Computed values

formula & space group & case & functional & result \\
\hline
Pd6B & C2 & (11-1) surface, slab: large & r²SCAN & adsorption energy of H by r2SCAN -0.71 eV; adsorption energy of O by r2SCAN 1.03 eV; adsorption energy of H less that of O by r2SCAN -1.73 eV \\
trigonal CuNiSb$_2$(10$\bar{1}$0) surface & P$\bar{3}$m1 & slab: large & r²SCAN & adsorption energy of H by r2SCAN 0.00 eV; adsorption energy of CO by r2SCAN -0.79 eV; adsorption energy of H less that of CO by r2SCAN 0.79 eV \\
ZrAs & Fm-3m & (100) surface, slab: large & r²SCAN & adsorption energy of H by r2SCAN 0.18 eV \\
tetragonal Cu$_2$Nb$_3$Pb$_2$(0 0 1) surface & I4/mmm & slab: large & r²SCAN & adsorption energy of H by r2SCAN 0.73 eV \\
PdBi & P63/mmc & (10-10) surface, slab: large & r²SCAN & adsorption energy of H by r2SCAN -0.14 eV; adsorption energy of CO by r2SCAN -0.89 eV; adsorption energy of H less that of CO by r2SCAN 0.75 eV \\
cubic Cd$_2$Cu$_3$Ge(1 1 1) surface & P4$_1$32 & slab: large & r²SCAN & adsorption energy of H by r2SCAN -0.77 eV \\
hexagonal Al$_2$Au$_6$Cu(11$\bar{2}$1) surface & P$\bar{6}$2m & slab: large & r²SCAN & adsorption energy of H by r2SCAN -0.06 eV \\
tetragonal GeNi$_5$Te$_2$(0 0 1) surface & I4/mmm & slab: large & r²SCAN & adsorption energy of H by r2SCAN -0.31 eV; adsorption energy of CO by r2SCAN -0.02 eV; adsorption energy of H less that of CO by r2SCAN -0.30 eV \\
tetragonal N$_5$Sc$_4$Zr & I4/mmm & slab: large & r²SCAN & adsorption energy of H by r2SCAN 0.00 eV \\
Zr9SnTe17 & P3m1 & (0001) surface, slab: large & r²SCAN & adsorption energy of H by r2SCAN -0.42 eV; adsorption energy of N by r2SCAN -2.68 eV; adsorption energy of H less that of N by r2SCAN 2.26 eV \\
monoclinic Cu$_9$O$_2$(1 0 0) surface & C2/m & slab: large & r²SCAN & adsorption energy of H by r2SCAN -0.22 eV; adsorption energy of O by r2SCAN 1.75 eV; adsorption energy of H less that of O by r2SCAN -1.97 eV \\
monoclinic Li$_7$N$_{16}$Ta$_{11}$(1 0 0) surface & P2/c & - & r²SCAN & adsorption energy of H by r2SCAN 0.05 eV \\
tetragonal Au$_3$GaNi$_2$Zn$_2$(0 0 1) surface & P4/mmm & - & r²SCAN & adsorption energy of H by r2SCAN 0.07 eV; adsorption energy of O by r2SCAN 2.02 eV; adsorption energy of H less that of O by r2SCAN -1.95 eV \\
hexagonal AgBNaPt$_3$(0001) surface & P6/mmm & slab: large & r²SCAN & adsorption energy of H by r2SCAN -0.54 eV; adsorption energy of S by r2SCAN -1.36 eV; adsorption energy of H less that of S by r2SCAN 0.81 eV \\
Zn2Ga7As9 & Imm2 & (011) surface, slab: large & r²SCAN & adsorption energy of H by r2SCAN -0.37 eV; adsorption energy of O by r2SCAN 0.66 eV; adsorption energy of H less that of O by r2SCAN -1.04 eV \\
HfGeSi & Cmcm & (021) surface, slab: large & r²SCAN & adsorption energy of H by r2SCAN -0.09 eV \\